r2SCAN ΔSCF on r2SCAN+rVV10 geometries run on amorphous SiO2 surface at a coverage of 4.1 OH per nm², C atom (in C6H16HfN2; bonded to 2 H, N and C; one of 2 alike) of the adsorbed product of the step O-H* + O-Hf(NEtMe)3* → (O)2Hf(NEtMe)2* + HNEtMe (earlier: Hf(NEtMe)4 binds at O-H and loses NEtMe as HNEtMe), coverage 0.69 per nm² (remark: its lab check passed, but had no case like this; one small patch, and a learned potential made the glass; the surface is metastable, as it has a lower form; the product may have lower forms) finished: core-level C 1s binding energy (from the vacuum level of the adsorbate-free surface, calibrated to one measured line) = 291.02 eV